[B2GP-PLYP-D3(BJ)//ωB97X-D3(BJ)] gas-phase dissociative ionization e⁻ + GaMe2(tBu) → GaMe(tBu)⁺ + CH3 + 2 e⁻ (remark: not checked against measurements): thermochemical threshold energy at 0 K = 8.82 eV
[hybrid DFT (HSE06)] α-Al2O3 (R-3c), Se atom occupying an O lattice site, net spin 1 μB at charge +3 and 0 μB at charge +2, in a metastable form at charge +3 (remark: one charge is never the lowest (negative U)): transition level above valence band (+3/+2) = 1.19 eV, transition level below conduction band (+3/+2) = 6.93 eV
[B2GP-PLYP-D3(BJ)//ωB97X-D3(BJ)] gaseous CHI2, name: diiodomethyl radical (remark: not checked against measurements): vertical ionization energy = 7.68 eV, vertical electron affinity = 0.86 eV, adiabatic electron affinity = 1.83 eV, anion vertical detachment energy = 2.66 eV
[hybrid DFT (HSE06)] hexagonal La2O3 (P-3m1), vacancy of La, charge -2, spin 1/2, about Cs symmetry, nucleus: La with 7 O at 2.29 to 2.93 Å, 4.86 Å from the atom with the most spin (remark: this charge is never the stable one; the state is in doubt; the isotropic part lacks core polarization): principal ¹³⁹La hyperfine value (smallest in size) = 16.0 MHz, principal ¹³⁹La hyperfine value (middle in size) = 16.2 MHz, principal ¹³⁹La hyperfine value (largest in size) = 59.8 MHz
[r²SCAN+rVV10] noncentrosymmetric orthorhombic Pca2₁ polymorph of HfO2, (001) film at -2% biaxial strain, uniform polarization reversal through the tetragonal structure: mean travel of the anions relative to the cations = 0.602 Å, effective charge of an anion over its travel = -2.02 e
[rev-vdW-DF2] HCOO-covered W(110), 1.14 nm² cell (remark: lies above a mixture of thinner and denser layers in rev-vdW-DF2): mean formation energy per adsorbate (2.6 per nm², against H2O(g), CH4(g) and H2(g)) = -0.21 eV, mean formation energy per adsorbate (3.5 per nm², against H2O(g), CH4(g) and H2(g)) = -0.13 eV, mean formation energy per adsorbate (5.3 per nm², against H2O(g), CH4(g) and H2(g)) = -0.19 eV
[ωB97X-D3(BJ)] the transition state of the gas-phase abstraction Ir(acac)(CO)2 + NH2 → Ir(CH3C(O)CHC(CH2)O)(CO)2 + NH3, doublet path; acac: acetylacetonate: C-H distance (breaking bond) = 1.29 Å, C-H Mayer bond order (breaking bond) = 0.58, N-H distance (forming bond) = 1.31 Å, N-H Mayer bond order (forming bond) = 0.48
[HSE06 + transition-state theory with a kT/h prefactor] regular Si-N bond near the interface of nitrided SiO2 on Si(001), 1.5 Å into the amorphous SiO2 from interface 1, total charge 0, reaction: Si-N + H2 → Si-H + H-N (remark: one path at one site in one model; may include a change elsewhere in the stack; the reactants have a lower arrangement; not checked against measurements): log10 of the zero-point-corrected forward rate per second (at 125 °C) = -12.2, log10 of the zero-point-corrected forward rate per second (at 400 °C) = -1.7
[RPBE//rev-vdW-DF2] fragmentation of surface-bound MoO2(HBr)(NH) into surface-bound MoO2(NH) and HBr on the (001) face of beta-Mo2N terminated by molybdenum and nitrogen (remark: only an estimate, as no saddle converged): activation barrier from the adsorbed reactant = 0.57 eV
[RPBE//r²SCAN+rVV10] (101) face of low cristobalite (SiO2) bearing 4.9 F atoms per nm², etch step (*O)2SiF2 + CHF3(g) → (*O)SiF3 + *OCHF2 (CHF3 breaking the Si-O back bond; once the site has reacted with 1 HF), 1.63 nm² cell (remark: not checked against measurements): adsorption energy before reaction (negative if bound) = 0.17 eV, reaction energy (from the separated reactants to the product) = 0.88 eV, reaction energy (from the separated reactants to the product, at the best site found) = 0.65 eV
[rev-vdW-DF2//r²SCAN+rVV10] clean TiO2(110) (rutile), reaction Ti* + NbF5(g) → [1 Nb in Ti's place, with 1 F adsorbed]* + TiF4(g) at a top Ti atom (originally bonded to 5 O), 1.15 nm² cell (remark: not checked against measurements; sensitive to the slab's thickness): reaction energy of the conversion = -0.88 eV
[transition-state theory on r²SCAN+rVV10] a-Si3N4 slab terminated by NH2 (4.3 nm⁻²) and NH (4.3 nm⁻²), reaction N-H* + MoCl5 → N-MoCl4* + HCl at a full inhibitor layer of dichlorodimethylsilane (bound by SiMe2Cl2 + H* → SiC2H6Cl* + HCl; 2.6 per nm²), 1.16 nm² cell, gas at 10 Pa (remark: not checked against measurements; from a constrained structure, not a true saddle; its edge-sharing tetrahedra may be unusually reactive; its electronic state is in doubt; one patch of a glass that a learned potential made; the slab has a lower form; with estimated vibrations): Arrhenius activation energy of the reaction from the adsorbed state (400 °C) = 0.76 eV, log10 of the prefactor of the reaction from the adsorbed state in s⁻¹ (400 °C) = 10.7, log10 of the rate constant of the reaction from the adsorbed state in s⁻¹ (400 °C) = 5.0
[ωB97M-V//ωB97X-D3(BJ)] gas-phase fragmentation Sb(OH)⁺ → OH⁺ + Sb (remark: not checked against measurements): dissociation energy at 0 K = 8.10 eV
[DFT (r2SCAN)] wurtzite-structure ZnO with 41.7% of its cation sites occupied by Cd, stress-free, one quasi-random Zn28Cd20O48 cell (remark: the same calculation in r2SCAN+rVV10 missed its lab check; the gap is narrow, which makes responses unsure): optical permittivity perpendicular to c = 5.47, optical permittivity along c = 5.44
[transition-state theory on rev-vdW-DF2//r²SCAN+rVV10] clean Pt(111), reaction SiMe2(NMe2)2 → SiMe2(NMe2)* + NMe2* (SiMe2(NMe2)2 = bis(dimethylamino)dimethylsilane), 1.07 nm² cell, gas at 10 Pa (remark: this method missed its lab check on sticking probabilities; its electronic state is in doubt; with estimated vibrations): log10 of the rate constant of the reaction from the adsorbed state in s⁻¹ (250 °C) = 3.4
[r²SCAN+rVV10] hydrogen-terminated Si0.5Ge0.5(100) (2×1 reconstruction, one hydrogen atom at each end of every dimer), band of the Si-H stretch of SiH bonded to three Ge (mixed with the Si-H stretch of SiH bonded to two Ge and Si; one mode per cell), 1.2 nm² cell (remark: not checked against measurements; this method's intensities are noisy on Si and Ge, and weak ones by twofold or more; one random arrangement of the alloy): infrared intensity (per cell, field normal to the surface) = 2.5 km/mol